Simulation summary

TiSnS4 (space group P2/m); rVV10; density of states within about 0.2 eV of the Fermi level: 0.185 states/eV per atom
Cr<sub>3</sub>CsK<sub>2</sub>Te<sub>6</sub> (space group #12), alternating spin-up and spin-down (100) planes; hybrid DFT (HSE06); largest spin moment on one atom: 3.336 μB
Al<sub>2</sub>LaY (space group #38); PET-OMat-S (machine-learned potential) (remark: without LO-TO splitting); highest zone-center phonon: 303 cm-1
Hg<sub>2</sub>SeTe (space group #121); Stillinger-Weber (force field); volume: 30.8 Å³/atom